Computed values

LaZn (space group Pm-3m) | vdW-DF | density of states within about 0.2 eV of the Fermi level: 1.091 states/eV per atom | mean Fermi velocity: 3.798 10⁵ m/s